Relaxed structures from a DFT study of these cases:
- N on O's site with added H near the interface of amorphous Al2O3 on β-Ga2O3(-201)
- N on O's site near the interface of amorphous Al2O3 on β-Ga2O3(-201)

They can include metastable forms and reference structures, such as a clean host or a free molecule. Learned potentials proposed many of the starting structures, and made any amorphous part.

A periodic cell (Al48Ga60HNO161, charge +2), relaxed in r2SCAN:
271
Lattice="10.5862 0 0 0.3246 10.5813 0 0 0 25.3893" pbc="T T T"
Al 0.476 9.938 0.023
Ga 5.987 8.677 0.122
Ga 3.699 6.653 0.195
Ga 9.903 2.26 0.339
Ga 7.851 0.136 0.424
Ga 1.713 4.236 0.428
O 3.4 4.854 0.826
O 5.465 6.938 0.792
O 1.01 2.677 1.095
O 0.415 5.514 1.074
O 7.612 9.077 1.063
O 4.787 9.941 1.119
O 9.613 0.468 1.191
O 3.91 1.905 1.246
O 6.238 4.003 1.163
O 8.404 6.113 1.168
O 6.675 1.411 1.294
O 2.633 7.68 1.276
O 10.503 8.492 1.319
O 1.877 10.429 1.313
O 8.86 3.364 1.45
Ga 6.485 5.868 1.994
Ga 4.364 3.755 2.077
Ga 3.234 9.265 2.145
Ga 2.112 1.597 2.219
Ga 1.065 7.169 2.217
Ga 8.722 8.019 2.176
Ga 5.106 0.778 2.409
Ga 7.301 2.883 2.477
Ga 9.41 4.939 2.476
Ga 10.87 10.107 2.626
O 4.978 5.293 3.13
O 2.807 3.197 3.176
O 7.165 7.328 3.154
O 3.365 0.382 3.309
O 9.922 6.715 3.255
O 5.546 2.509 3.358
O 7.703 4.605 3.384
O 2.096 6.033 3.433
O 4.306 8.182 3.418
O 1.53 8.822 3.385
O 0.673 1.068 3.49
O 9.285 9.445 3.483
O 10.556 3.945 3.585
O 6.469 10.256 3.565
O 8.339 1.777 3.655
Ga 3.815 6.482 3.927
Ga 6.021 8.505 3.949
Ga 10.052 2.267 4.102
Ga 1.701 4.353 4.054
Ga 7.822 0.104 4.166
Ga 3.263 0.514 5.147
Ga 9.791 6.892 5.111
Ga 5.43 2.645 5.196
Ga 7.615 4.744 5.217
Ga 1.446 8.936 5.21
O 9.306 5.229 5.747
O 4.956 0.968 5.803
O 0.881 7.284 5.751
O 3.118 9.432 5.762
O 7.098 3.077 5.868
O 1.546 4.489 5.933
O 3.7 6.598 5.858
O 5.902 8.643 5.861
O 10.854 10.153 5.925
O 2.153 1.716 5.971
O 9.953 2.401 5.966
O 4.281 3.833 5.958
O 6.463 5.939 5.955
O 8.64 8.062 5.96
O 7.664 0.306 6.053
Ga 6.268 10.275 6.811
Ga 0.603 1.111 6.923
Ga 4.893 5.388 6.925
Ga 1.945 6.229 6.935
Ga 4.114 8.317 6.933
Ga 9.31 9.572 6.946
Ga 8.277 2.07 6.98
Ga 2.738 3.255 6.983
Ga 10.386 4.17 6.955
Ga 7.109 7.439 6.965
O 9.439 0.727 7.878
O 0.98 2.891 7.983
O 8.864 3.606 8.015
O 3.148 5.01 7.984
O 0.421 5.666 8.031
O 5.313 7.129 7.964
O 2.579 7.755 7.974
O 7.477 9.265 7.997
O 4.787 9.878 7.973
O 1.612 0.06 8.213
O 3.842 2.175 8.208
O 5.94 4.394 8.243
O 8.137 6.435 8.244
O 10.324 8.535 8.218
O 6.96 1.792 8.572
Ga 3.313 0.498 8.771
Ga 7.664 4.753 8.804
Ga 9.839 6.859 8.8
Ga 1.447 8.955 8.77
Ga 5.38 2.81 8.913
Ga 9.322 0.737 9.702
Ga 0.726 3.068 9.825
Ga 2.928 5.17 9.837
Ga 5.126 7.242 9.82
N 7.698 1.768 9.883
Ga 7.302 9.335 9.865
H 7.19 0.966 10.257
O 0.276 1.367 10.393
O 2.436 3.485 10.386
O 4.626 5.582 10.426
O 6.817 7.663 10.412
O 9.031 9.739 10.39
O 3.106 0.653 10.631
O 10.161 4.257 10.642
O 1.793 6.365 10.645
O 3.961 8.434 10.59
O 1.241 9.106 10.626
O 7.449 4.851 10.681
O 9.643 6.988 10.67
O 6.129 10.561 10.656
O 5.221 2.801 10.755
Ga 1.322 0.274 11.618
Ga 4.57 9.95 11.629
Ga 3.416 2.453 11.687
Ga 5.619 4.574 11.734
Ga 0.256 5.802 11.679
Ga 7.842 6.683 11.714
Ga 2.425 7.879 11.67
Ga 10.063 8.727 11.676
Ga 8.653 3.858 11.806
Ga 6.226 1.584 11.911
O 1.895 1.819 12.621
O 10.666 10.294 12.61
O 7.496 0.474 12.729
O 9.634 2.56 12.72
O 6.917 3.277 12.734
O 4.065 3.977 12.693
O 6.29 6.078 12.702
O 8.481 8.209 12.66
O 2.839 9.612 12.666
O 4.606 1.187 12.794
O 1.246 4.686 12.844
O 9.075 5.47 12.801
O 0.656 7.545 12.789
O 5.642 8.912 12.827
O 3.431 6.848 12.942
Ga 9.182 0.895 13.35
Ga 0.735 3.013 13.374
Ga 7.318 9.384 13.418
Ga 2.903 5.171 13.49
Ga 5.12 7.28 13.494
Al 2.739 9.738 14.447
Al 4.596 1.208 14.615
Al 6.858 3.393 14.588
Al 9.105 5.541 14.642
Al 0.529 7.664 14.623
O 4.394 10.137 14.942
O 6.254 1.758 14.953
O 8.531 3.9 15.026
O 1.243 0.264 15.128
O 10.746 5.995 15.119
O 9.032 0.986 15.164
O 0.658 2.911 15.186
O 5.634 4.549 15.215
O 2.129 8.246 15.174
O 7.218 9.529 15.244
O 2.832 5.067 15.287
O 7.964 6.711 15.322
O 5.289 7.386 15.327
O 3.459 2.332 15.383
O 9.938 8.775 15.396
Al 1.783 1.728 16.02
Al 6.394 6.096 15.952
Al 7.251 0.702 16.129
Al 4.016 3.916 16.128
Al 9.6 2.765 16.209
Al 5.508 9.071 16.183
Al 10.458 10.372 16.173
Al 8.421 8.312 16.445
Al 1.332 5.189 16.479
O 5.569 0.177 17.018
O 7.909 2.324 16.983
Al 2.301 8.336 16.996
O 0.06 1.401 17.112
O 10.454 4.189 17.178
O 8.669 10.238 17.242
O 1.46 6.807 17.349
O 6.71 8.111 17.341
O 3.912 9.068 17.275
O 6.912 5.26 17.402
O 0.992 9.489 17.446
O 2.622 4.202 17.454
O 2.548 1.052 17.55
O 5.067 3.521 17.664
O 9.276 7.2 17.705
Al 4.04 0.164 17.93
Al 6.948 3.41 18.093
Al 1.02 0.451 18.302
Al 8.2 5.933 18.379
Al 3.794 4.121 18.743
Al 0.295 7.415 18.704
Al 7.773 0.507 18.861
Al 10.202 4.09 18.922
O 8.448 4.236 18.978
O 6.618 1.897 19.147
Al 6.603 8.256 19.13
O 10.674 5.738 19.555
O 2.089 7.903 19.614
O 4.357 0.441 19.669
O 4.168 5.565 19.668
O 7.466 6.794 19.731
O 4.905 8.336 19.721
O 7.528 9.612 19.73
O 0.459 2.854 19.846
O 9.143 0.674 19.894
O 10.285 8.578 19.931
O 1.158 0.161 19.962
O 3.481 2.929 20.003
Al 3.59 7.174 20.13
Al 5.21 2.058 20.278
Al 1.932 3.054 20.818
Al 4.404 9.711 20.804
Al 10.525 1.26 20.917
Al 1.225 9.093 20.854
Al 9.051 9.584 20.889
O 5.815 3.711 20.955
Al 5.029 5.292 21.339
Al 0.321 5.811 21.306
Al 7.982 6.482 21.405
O 1.659 4.647 21.662
O 9.24 5.226 21.845
O 4.079 6.851 21.813
O 2.907 9.414 21.772
O 8.645 8.017 21.934
O 10.596 10.225 21.933
O 5.402 1.465 21.974
O 1.566 1.81 21.955
O 0.906 7.314 21.999
O 6.403 6.228 22.086
O 5.532 9.31 22.097
O 9.495 2.196 22.243
O 8.143 10.535 22.331
Al 6.158 0.058 22.753
Al 5.612 3.127 22.755
O 4.293 4.393 22.761
Al 5.482 7.631 22.831
Al 8.897 3.725 22.898
Al 9.261 0.636 23.221
Al 2.652 4.75 23.158
O 7.198 3.693 23.486
Al 3.108 9.397 23.559
Al 1.746 1.709 23.676
Al 0.986 7.36 23.732
Al 8.631 8.281 23.681
O 6.923 7.955 24
O 3.061 0.519 24.107
O 2.07 3.396 24.146
O 2.194 6.113 24.219
O 9.873 7.032 24.247
O 4.271 8.142 24.2
O 1.531 8.941 24.268
O 0.245 1.021 24.367
O 5.28 2.411 24.41
O 9.756 4.122 24.424
O 9.414 9.721 24.42
O 6.207 10.491 24.514
O 8.266 1.669 24.695
Al 4.496 0.967 25.138
Al 6.832 2.874 25.129
Al 9.598 5.644 25.294

A periodic cell (Al48Ga60HNO161, charge +2), relaxed in r2SCAN:
271
Lattice="10.5862 0 0 0.3246 10.5813 0 0 0 25.3893" pbc="T T T"
Al 0.461 9.925 0.018
Ga 5.973 8.662 0.119
Ga 3.683 6.644 0.196
Ga 9.889 2.244 0.342
Ga 7.829 0.12 0.407
Ga 1.698 4.223 0.425
O 3.382 4.842 0.834
O 5.449 6.924 0.794
O 0.991 2.669 1.111
O 0.397 5.493 1.091
O 7.601 9.059 1.056
O 4.766 9.928 1.109
O 9.594 0.448 1.192
O 3.9 1.891 1.239
O 6.229 3.993 1.165
O 8.39 6.106 1.177
O 6.664 1.399 1.293
O 2.621 7.668 1.287
O 10.488 8.461 1.313
O 1.85 10.413 1.323
O 8.853 3.343 1.47
Ga 6.462 5.863 2.006
Ga 4.361 3.735 2.063
Ga 3.223 9.252 2.149
Ga 2.088 1.572 2.214
Ga 1.045 7.16 2.222
Ga 8.695 7.986 2.167
Ga 5.08 0.763 2.404
Ga 7.284 2.863 2.478
Ga 9.398 4.912 2.482
Ga 10.851 10.083 2.619
O 4.955 5.276 3.133
O 2.802 3.16 3.166
O 7.133 7.321 3.168
O 3.318 0.365 3.296
O 9.901 6.669 3.273
O 5.533 2.496 3.353
O 7.687 4.592 3.388
O 2.077 6.015 3.425
O 4.283 8.172 3.429
O 1.492 8.805 3.405
O 0.629 1.048 3.518
O 9.28 9.389 3.466
O 6.441 10.225 3.525
O 10.525 3.918 3.643
O 8.309 1.746 3.671
Ga 3.793 6.473 3.922
Ga 1.698 4.325 3.999
Ga 5.99 8.498 3.997
Ga 7.799 0.042 4.097
Ga 10.006 2.237 4.148
Ga 3.176 0.508 5.139
Ga 9.764 6.842 5.122
Ga 5.4 2.606 5.194
Ga 7.562 4.735 5.213
Ga 1.377 8.937 5.232
O 4.877 0.933 5.737
O 9.257 5.171 5.8
O 0.85 7.259 5.755
O 3.052 9.426 5.768
O 7.085 3.068 5.863
O 4.242 3.804 5.93
O 1.577 4.466 5.886
O 6.408 5.925 5.947
O 3.668 6.593 5.856
O 5.858 8.674 5.898
O 7.681 0.158 5.959
O 2.037 1.701 5.98
O 8.608 7.981 5.968
O 10.782 10.143 5.992
O 9.802 2.437 6.059
Ga 10.515 4.153 6.776
Ga 8.065 1.8 6.881
Ga 4.83 5.364 6.902
Ga 4.099 8.326 6.921
Ga 0.508 1.093 7.012
Ga 2.734 3.209 6.969
Ga 1.935 6.245 6.954
Ga 7.044 7.447 6.956
Ga 9.247 9.496 6.982
Ga 6.222 10.403 6.953
O 9.32 0.768 7.979
O 6.547 1.375 7.979
O 0.863 2.902 7.99
O 3.103 5.002 7.973
O 0.351 5.604 7.968
O 5.298 7.091 7.981
O 2.551 7.751 7.979
O 7.474 9.185 7.984
O 4.717 9.835 8.001
O 1.538 0.02 8.223
O 3.714 2.137 8.21
O 5.823 4.264 8.179
O 8.094 6.29 8.203
O 10.275 8.454 8.225
Ga 3.235 0.45 8.779
Ga 5.401 2.567 8.784
Ga 9.782 6.775 8.805
Ga 1.382 8.916 8.79
Ga 7.222 4.958 9.039
O 8.357 3.267 9.116
H 9.188 3.77 9.501
Ga 3.011 5.197 9.847
Ga 5.148 7.336 9.844
Ga 7.352 9.409 9.845
Ga 9.269 0.901 9.852
Ga 0.856 3.047 9.871
O 0.383 1.351 10.377
N 8.155 2.363 10.393
O 2.53 3.508 10.387
O 4.712 5.633 10.417
O 6.863 7.721 10.402
O 9.058 9.828 10.39
O 10.191 4.271 10.522
O 5.862 0.051 10.577
O 3.132 0.664 10.627
O 5.284 2.821 10.635
O 1.832 6.374 10.635
O 3.982 8.502 10.604
O 1.249 9.101 10.636
O 9.655 7 10.661
O 7.398 5.027 10.837
Ga 1.377 0.303 11.649
Ga 6.417 1.611 11.631
Ga 4.641 10.032 11.629
Ga 3.535 2.454 11.665
Ga 0.265 5.828 11.684
Ga 2.449 7.91 11.671
Ga 10.095 8.769 11.662
Ga 8.657 3.746 11.806
Ga 5.669 4.634 11.821
Ga 7.853 6.727 11.783
O 1.997 1.853 12.628
O 10.713 10.321 12.614
O 7.569 0.541 12.706
O 4.736 1.218 12.706
O 4.108 4.007 12.67
O 8.526 8.259 12.662
O 2.875 9.642 12.673
O 9.754 2.6 12.809
O 6.921 3.326 12.758
O 1.296 4.701 12.8
O 9.128 5.446 12.781
O 6.303 6.159 12.796
O 0.678 7.558 12.782
O 5.698 8.971 12.805
O 3.463 6.886 12.931
Ga 9.249 0.933 13.37
Ga 0.848 3.036 13.418
Ga 7.367 9.465 13.4
Ga 2.941 5.206 13.47
Ga 5.128 7.372 13.517
Al 4.656 1.238 14.528
Al 2.779 9.771 14.453
Al 6.885 3.398 14.584
Al 9.142 5.531 14.628
Al 0.561 7.675 14.618
O 4.445 10.175 14.922
O 6.294 1.767 14.971
O 8.558 3.9 15.047
O 1.285 0.299 15.131
O 0.197 5.999 15.105
O 9.077 1.006 15.182
O 0.741 2.965 15.23
O 5.66 4.559 15.21
O 2.163 8.269 15.163
O 7.258 9.553 15.233
O 3.517 2.341 15.348
O 2.87 5.081 15.265
O 8.006 6.716 15.309
O 5.314 7.42 15.343
O 9.979 8.788 15.398
Al 6.427 6.109 15.928
Al 1.85 1.753 16.026
Al 7.287 0.711 16.133
Al 4.058 3.925 16.105
Al 9.634 2.771 16.225
Al 5.553 9.096 16.183
Al 10.49 10.386 16.187
Al 8.461 8.319 16.439
Al 1.354 5.181 16.46
O 5.625 0.17 17.049
O 7.947 2.315 17.016
Al 2.335 8.341 16.985
O 0.097 1.413 17.124
O 10.464 4.208 17.189
O 8.71 10.238 17.241
O 1.494 6.808 17.339
O 6.752 8.121 17.333
O 3.942 9.089 17.261
O 2.645 4.188 17.425
O 6.935 5.271 17.386
O 1.036 9.501 17.443
O 2.596 1.073 17.554
O 5.091 3.53 17.66
O 9.309 7.204 17.7
Al 4.082 0.175 17.928
Al 6.966 3.418 18.094
Al 1.067 0.463 18.296
Al 8.217 5.946 18.365
Al 3.805 4.116 18.727
Al 0.323 7.416 18.7
Al 7.784 0.521 18.851
Al 10.209 4.101 18.927
O 8.455 4.253 18.986
Al 6.62 8.265 19.118
O 6.627 1.91 19.156
O 10.695 5.743 19.559
O 2.101 7.907 19.613
O 4.37 0.443 19.674
O 4.17 5.559 19.663
O 7.48 6.802 19.72
O 4.919 8.335 19.715
O 7.538 9.622 19.723
O 9.143 0.68 19.902
O 0.462 2.862 19.852
O 10.299 8.582 19.926
O 1.167 0.171 19.959
O 3.487 2.932 19.997
Al 3.602 7.172 20.119
Al 5.218 2.059 20.28
Al 1.939 3.055 20.815
Al 1.233 9.102 20.846
Al 4.411 9.707 20.799
Al 10.528 1.266 20.91
Al 9.058 9.587 20.877
O 5.814 3.71 20.966
Al 5.027 5.29 21.337
Al 0.327 5.808 21.308
Al 7.987 6.479 21.393
O 1.662 4.643 21.67
O 9.244 5.224 21.848
O 4.083 6.851 21.807
O 2.911 9.415 21.768
O 8.649 8.014 21.927
O 10.604 10.228 21.931
O 5.404 1.464 21.979
O 1.571 1.812 21.954
O 0.91 7.309 22.003
O 6.407 6.226 22.075
O 5.534 9.307 22.099
O 9.499 2.197 22.25
O 8.146 10.53 22.331
Al 6.16 0.055 22.749
Al 5.609 3.127 22.757
O 4.293 4.397 22.77
Al 5.483 7.625 22.823
Al 8.895 3.725 22.901
Al 9.264 0.631 23.212
Al 2.649 4.741 23.164
O 7.196 3.691 23.492
Al 3.105 9.389 23.554
Al 1.741 1.699 23.672
Al 0.98 7.353 23.733
Al 8.626 8.274 23.672
O 6.919 7.945 23.999
O 3.056 0.51 24.106
O 2.063 3.385 24.153
O 2.185 6.104 24.23
O 9.867 7.024 24.25
O 4.267 8.133 24.199
O 1.529 8.933 24.271
O 0.241 1.014 24.372
O 5.272 2.407 24.412
O 9.746 4.115 24.437
O 9.409 9.713 24.415
O 6.212 10.486 24.515
O 8.26 1.664 24.699
Al 4.492 0.958 25.132
Al 6.825 2.867 25.128
Al 9.586 5.641 25.3

A periodic cell (Al48Ga60HNO161, charge +2), relaxed in r2SCAN:
271
Lattice="10.5862 0 0 0.3246 10.5813 0 0 0 25.3893" pbc="T T T"
Al 0.454 9.94 0.033
Ga 5.955 8.691 0.13
Ga 3.669 6.667 0.219
Ga 7.82 0.154 0.431
Ga 9.87 2.26 0.351
Ga 1.683 4.236 0.456
O 3.374 4.863 0.809
O 5.442 6.948 0.777
O 7.603 9.074 1.021
O 0.978 2.668 1.078
O 0.395 5.519 1.069
O 4.755 9.964 1.099
O 9.584 0.474 1.172
O 3.873 1.92 1.24
O 6.195 4.028 1.157
O 8.383 6.141 1.158
O 6.646 1.445 1.258
O 2.599 7.706 1.275
O 10.482 8.498 1.301
O 1.839 10.437 1.31
O 8.795 3.397 1.392
Ga 6.457 5.886 2.017
Ga 4.335 3.768 2.084
Ga 2.071 1.608 2.236
Ga 1.033 7.194 2.247
Ga 8.689 8.027 2.187
Ga 3.203 9.284 2.172
Ga 5.059 0.803 2.428
Ga 7.262 2.906 2.488
Ga 9.375 4.955 2.48
Ga 10.837 10.12 2.633
O 4.93 5.322 3.118
O 7.111 7.371 3.144
O 2.752 3.224 3.152
O 3.309 0.392 3.298
O 5.496 2.535 3.331
O 9.889 6.724 3.257
O 7.658 4.649 3.352
O 2.069 6.037 3.419
O 4.282 8.194 3.409
O 1.485 8.838 3.403
O 9.249 9.456 3.446
O 0.62 1.086 3.484
O 6.454 10.261 3.499
O 8.324 1.771 3.59
O 10.515 3.933 3.561
Ga 3.777 6.505 3.958
Ga 5.979 8.544 4.015
Ga 1.651 4.368 4.07
Ga 7.788 0.11 4.158
Ga 10.004 2.273 4.154
Ga 9.755 6.887 5.135
Ga 3.19 0.526 5.16
Ga 5.371 2.655 5.193
Ga 7.557 4.778 5.206
Ga 1.384 8.956 5.248
O 4.893 0.965 5.715
O 7.071 3.089 5.737
O 9.263 5.212 5.724
O 0.853 7.279 5.736
O 3.071 9.433 5.747
O 4.214 3.849 5.932
O 1.484 4.494 5.933
O 6.407 5.976 5.935
O 3.663 6.613 5.861
O 8.607 8.072 5.933
O 5.861 8.722 5.895
O 7.683 0.274 5.997
O 2.048 1.722 5.952
O 9.86 2.399 6
O 10.79 10.173 5.963
Ga 4.843 5.396 6.928
Ga 7.05 7.51 6.945
Ga 4.101 8.358 6.942
Ga 0.499 1.136 6.982
Ga 8.104 2.033 6.996
Ga 2.662 3.261 6.961
Ga 10.278 4.148 6.994
Ga 1.896 6.235 6.958
Ga 9.237 9.597 6.982
Ga 6.254 10.498 6.98
O 9.33 0.767 7.997
O 6.534 1.48 8.003
O 0.904 2.901 7.993
O 8.698 3.591 8.011
O 3.102 5.023 7.982
O 0.345 5.663 8.004
O 5.283 7.132 7.97
O 2.534 7.777 7.956
O 7.465 9.246 7.987
O 4.718 9.898 7.979
O 1.542 0.059 8.209
O 3.692 2.191 8.194
O 5.876 4.344 8.201
O 8.09 6.461 8.202
O 10.28 8.527 8.213
Ga 3.235 0.502 8.766
Ga 5.355 2.674 8.767
Ga 7.555 4.817 8.783
Ga 9.787 6.856 8.799
Ga 1.393 8.955 8.777
H 7.69 2.481 9.715
Ga 5.187 7.24 9.838
Ga 9.275 0.835 9.866
Ga 0.807 3.026 9.855
Ga 2.995 5.14 9.853
Ga 7.372 9.343 9.852
O 0.377 1.319 10.404
O 2.509 3.455 10.405
O 4.686 5.576 10.436
O 6.878 7.667 10.425
O 9.081 9.741 10.412
O 3.147 0.626 10.626
N 8.061 2.094 10.574
O 5.292 2.77 10.637
O 10.247 4.23 10.629
O 4.021 8.425 10.611
O 1.279 9.073 10.637
O 6.2 10.538 10.605
O 7.477 4.899 10.659
O 1.842 6.326 10.657
O 9.682 6.967 10.665
Ga 1.391 0.257 11.641
Ga 6.5 1.503 11.63
Ga 8.69 3.641 11.65
Ga 4.662 9.964 11.613
Ga 3.554 2.4 11.658
Ga 5.714 4.516 11.712
Ga 0.28 5.744 11.678
Ga 7.905 6.609 11.71
Ga 2.477 7.853 11.653
Ga 10.111 8.702 11.679
O 10.731 10.267 12.636
O 4.764 1.159 12.703
O 2.018 1.789 12.658
O 6.936 3.302 12.745
O 4.145 3.941 12.674
O 6.34 6.054 12.717
O 8.546 8.147 12.679
O 2.904 9.595 12.669
O 7.544 0.432 12.838
O 9.732 2.561 12.84
O 9.131 5.387 12.775
O 0.705 7.514 12.782
O 5.69 8.907 12.845
O 1.311 4.667 12.86
O 3.474 6.835 12.949
Ga 9.241 0.882 13.354
Ga 0.841 2.985 13.39
Ga 7.383 9.337 13.405
Ga 2.982 5.138 13.451
Ga 5.172 7.26 13.462
Al 2.821 9.716 14.434
Al 4.695 1.205 14.5
Al 6.9 3.371 14.529
Al 9.157 5.467 14.597
Al 0.583 7.621 14.59
O 6.319 1.748 15.007
O 4.478 10.15 14.956
O 8.555 3.849 15.105
O 0.206 5.957 15.121
O 1.32 0.221 15.163
O 9.102 0.97 15.195
O 0.759 2.898 15.226
O 5.679 4.512 15.227
O 2.188 8.219 15.151
O 2.897 5.035 15.263
O 8.035 6.657 15.327
O 5.351 7.364 15.312
O 7.285 9.48 15.254
O 3.552 2.293 15.357
O 10.013 8.738 15.394
Al 6.444 6.061 15.919
Al 1.888 1.705 16.002
Al 7.339 0.651 16.085
Al 4.08 3.884 16.088
Al 9.668 2.711 16.22
Al 5.591 9.037 16.16
Al 10.52 10.334 16.169
Al 1.379 5.137 16.433
Al 8.482 8.278 16.413
Al 2.37 8.289 16.944
O 5.694 0.116 17.096
O 0.122 1.35 17.132
O 7.99 2.201 17.12
O 10.504 4.159 17.192
O 8.755 10.169 17.227
O 1.541 6.763 17.349
O 6.768 8.066 17.337
O 3.971 9.039 17.256
O 2.68 4.153 17.424
O 6.936 5.241 17.4
O 2.629 1.024 17.549
O 1.056 9.421 17.475
O 5.125 3.484 17.694
O 9.335 7.19 17.706
Al 4.119 0.129 17.91
Al 6.999 3.411 18.093
Al 1.108 0.411 18.271
Al 8.216 5.95 18.364
Al 7.78 0.526 18.746
Al 3.825 4.109 18.728
Al 0.36 7.418 18.667
Al 10.226 4.112 18.919
O 8.473 4.257 18.988
Al 6.624 8.273 19.105
O 6.638 1.911 19.206
O 10.704 5.763 19.56
O 2.071 7.904 19.646
O 4.363 0.444 19.666
O 4.172 5.563 19.659
O 7.488 6.816 19.722
O 4.914 8.342 19.705
O 7.543 9.644 19.695
O 9.128 0.709 19.882
O 0.459 2.883 19.876
O 10.267 8.613 19.92
O 1.113 0.173 19.955
O 3.481 2.941 20.013
Al 3.596 7.176 20.105
Al 5.186 2.058 20.29
Al 1.935 3.089 20.834
Al 4.414 9.71 20.797
Al 10.536 1.302 20.927
Al 1.223 9.098 20.894
Al 8.998 9.62 20.904
O 5.802 3.715 20.967
Al 5.021 5.308 21.338
Al 0.321 5.827 21.309
Al 7.976 6.503 21.397
O 1.661 4.676 21.68
O 9.233 5.253 21.839
O 4.076 6.87 21.795
O 2.904 9.444 21.767
O 8.628 8.052 21.934
O 10.572 10.251 21.915
O 5.368 1.478 21.986
O 1.552 1.829 21.959
O 0.872 7.361 21.989
O 6.397 6.244 22.074
O 5.545 9.316 22.081
O 9.475 2.217 22.22
O 7.799 0.008 22.302
Al 6.139 0.077 22.755
Al 5.596 3.134 22.778
O 4.283 4.407 22.756
Al 5.47 7.646 22.831
Al 8.876 3.753 22.899
Al 9.241 0.655 23.235
Al 2.645 4.766 23.184
O 7.182 3.703 23.491
Al 3.096 9.42 23.567
Al 1.732 1.724 23.694
Al 0.969 7.38 23.737
Al 8.621 8.275 23.705
O 6.909 7.96 23.992
O 3.049 0.538 24.104
O 2.055 3.412 24.155
O 2.189 6.15 24.201
O 9.86 7.031 24.236
O 4.261 8.166 24.186
O 0.222 1.033 24.349
O 1.512 8.964 24.252
O 5.268 2.414 24.418
O 9.749 4.143 24.401
O 9.399 9.728 24.394
O 6.191 10.499 24.505
O 8.252 1.669 24.668
Al 4.479 0.968 25.162
Al 6.819 2.884 25.164
Al 9.579 5.649 25.302
